crystal  symmetry  case  method  remark  result
one iodine atom incorporated substitutionally on the silicon sublattice of tetragonal MoSi2 at 4.5 Å below the Mo/Si-terminated (110) surface  -  -  RPBE on rescaled rev-vdW-DF2 geometries  the same calculation in rev-vdW-DF2 missed its lab check on pure metals  I_Si defect formation energy with chemical potentials fixed by gas-phase HI minus ½ H2 for I and the elemental solid for Si 5.09 eV
gaseous Te2  -  name: ditellurium  binary-encounter-Bethe (BEB) theory on G0W0 levels//ωB97X-D3(BJ)  not checked against measurements  total ionization cross section at an incident electron energy of 10 eV 0.934 Å²; total ionization cross section at an incident electron energy of 12 eV 2.69 Å²; total ionization cross section at an incident electron energy of 15 eV 5.16 Å²; total ionization cross section at an incident electron energy of 20 eV 7.98 Å²; total ionization cross section at an incident electron energy of 30 eV 10.9 Å²; total ionization cross section at an incident electron energy of 50 eV 11.9 Å²
ZrC  Fm-3m  dissolved Cd, rich limits set by the pure elements or spontaneous vacancies, ignoring other compounds  PBEsol on r2SCAN geometries  the same calculation in r2SCAN missed its lab check; this route is in doubt  activation energy for Zr-vacancy-mediated diffusion at equilibrium under Zr-rich conditions, referenced to the most stable site 11.39 eV; equilibrium activation energy for diffusion by the Zr vacancy mechanism, relative to its most stable site (C-rich limit) 8.48 eV
CHNH* dissociation to HCN* + H* at the (111) surface of platinum  -  -  optB88-vdW//rev-vdW-DF2  not checked against measurements  ΔE of reaction with adsorbates at infinite separation 0.54 eV
InGaZnO4  P2/m  Tc on Ga's site, Ga and Zn ordered in rows, charge +1, spin 3/2, about Cs symmetry, nucleus: Ga with 5 O at 1.86 to 2.21 Å, 3.41 Å from the atom with the most spin, mean of 2 alike  r2SCAN on HSE06 geometries  the isotropic part lacks core polarization; in a test radical the isotropic part was over 25% off the all-electron value  A_iso(⁶⁹Ga) 54.2 MHz; anisotropic part (A∥ − a_iso)/2 of the ⁶⁹Ga hyperfine interaction 1.87 MHz
layered hexagonal (held flat) AlN with In on 8.33% of the cation sites and Gd on 8.33% of the cation sites  -  stress-free, one quasi-random Al40In4Gd4N48 cell  DFT (PBEsol)  the same calculation in HSE06 missed its lab check; 4f levels left out  theoretical bandgap (counting any defect levels) 2.26 eV
a-InZnO (In:Zn = 1:3)  -  O atom (bonded to 4 Zn; 3.13 Å from the defect) at an O vacancy with one H 4.1 Å away (charge -1; as H on metal; the missing O was bonded to 1 In and 3 Zn; the metals nearest to the vacant site are In at 1.4 Å, Zn at 1.8 Å, Zn at 2.1 Å, Zn at 2.7 Å and Zn at 3.3 Å)  r2SCAN meta-GGA  not checked against measurements; a learned potential made the glass; it may ionize in a larger cell; metals trap two of the electrons, and in HSE06 such forms are almost never as stable as charge +1; without the cell's charged background, about 0.2 eV higher per unit of positive charge; with the core hole its sign may differ  O 1s binding energy shift in the initial-state approximation, relative to the O mean in the pristine film -0.46 eV; O 1s binding energy shift without final-state effects, relative to the same atom in the absence of the defect 0.01 eV
wurtzite AlN  P63mc, No. 186  W on the Al site, charge +2, spin 1/2, about Cs symmetry, nucleus: Al with 4 N at 1.86 to 1.94 Å, 3.08 Å from the atom with the most spin  HSE06 hybrid DFT  the isotropic part lacks core polarization  smallest-magnitude principal value of the ²⁷Al hyperfine tensor 36.7 MHz; intermediate-magnitude principal value of the ²⁷Al hyperfine tensor 37.3 MHz; largest-magnitude principal component of A(²⁷Al) 43.9 MHz
monoclinic HfO2  P21/c, No. 14  Sc on the Hf site next to W on the Hf site, charge +2, spin 1/2, about C1 symmetry, nucleus: O with 1 W at 1.98 Å, 1 Hf at 2.10 Å and 1 Sc at 2.10 Å, 2.75 Å from the atom with the most spin  r2SCAN on HSE06 geometries  in a test radical the isotropic part was over 25% off the all-electron value  isotropic hyperfine interaction with the oxygen-17 nucleus -8.65 MHz; axial component of the ¹⁷O hyperfine tensor, (A∥ − A_iso)/2 -6.43 MHz
cubic GaP (1 1 1) surface  F-43m, No. 216  one face of a slab cut with steps, 18.9 Å thick, lateral cell 7.71 by 7.71 Å, included angle 60°, Ga lying 1.60 Å under that face's outermost atom  r2SCAN meta-GGA  may depend on the slab's thickness  net Bader charge 0.93 e; shortest Ga-P interatomic distance 2.39 Å
the reaction Ir(CH2CHCHCH2)(Cp)* + O* → Ir(cyclo[CCHCHCHCH])(CH2CHCHCH2)* + OH* on Ir(211)  -  -  harmonic transition-state theory on RPBE//rev-vdW-DF2  an adsorbate's ring lies on the surface, and has nearly left its metal; the barrier may be far too high, as the path may not begin at the reactant's lowest pose  log10 of the backward rate constant in site⁻¹ s⁻¹ at 300 °C and unit coverages -11.4
hexagonal NbSi2  P6222, No. 180  migration of the Pd interstitial  optB86b-vdW on r2SCAN geometries  not checked against measurements  activation energy for migration in the [100] direction 1.28 eV; activation energy for migration in three dimensions 1.63 eV; transition-state solution energy of Pd, highest saddle, vs. elemental bulk Pd 3.82 eV